[PBEsol+SOC] UMn4P2 (space group P42/mnm), (001) surface, 3.6 Å film (remark: doubtful): work function = 4.49 eV